filled skutterudite CeFe4P12 in Im-3 by r2SCAN meta-GGA => electron effective mass 15.00 m₀